DFT results

Within ωB97X-D3(BJ), the vapor-phase oxidative addition (OA) step Ru(CH₂CHCHCH₂)(CO)₂ + NH₃ → RuH(CH₂CHCHCH₂)(NH₂)(CO)₂ is found to have an activation entropy at 298 K and 1 bar (from separated reactants, singlet path) of -154.6 J/(mol K) and a zero-point contribution to the activation enthalpy (from separated reactants, singlet path) of -2.2 kJ/mol. Within GGA-PBEsol, an adsorbed iridium cluster of 3 atoms on clean RuAl(110) (lowest in energy among the heaped or upright isomers) is found to have a shortest Ir-Ir distance within the cluster of 2.36 Å, a shortest distance to a surface Al atom of 2.41 Å, a net Bader charge on the cluster of -1.15 e, a net Hirshfeld spin moment on the cluster of 0.0 μB and an adhesion energy against the free cluster frozen in this shape (positive if bound) of 10.75 eV. A substitutional Zn impurity at the Ga site in beta-Ga₂O₃ [C2/m] (lowest-energy configuration for each charge state) was studied in HSEsol (remark: not checked against measurements), where its relaxation volume (charge 0) equals 3.2 Å³. The reaction O-H* + Hf(NMe2)4 → O-Hf(NMe2)3* + HNMe2 (Hf(NMe2)4 = tetrakis(dimethylamido)hafnium) at a full inhibitor layer of butylphosphonic acid (bound by BuPO3H2 + OH* → PC4H10O3* + H2O; 4.5 per nm²), less one molecule per cell, on hydroxylated monoclinic ZrO2(-111), with 4.5 bridging OH per nm² (1.33 nm² cell, gas at 10 Pa) was studied in transition-state theory on ωB97M-V//r²SCAN+rVV10 (remark: not checked against measurements; a higher saddle may lie on the way; an unconfirmed saddle; the reference layer relaxed to a lower form; with estimated vibrations), where its log10 of the rate constant of the reaction from the adsorbed state in s⁻¹ (250 °C) equals -8.4.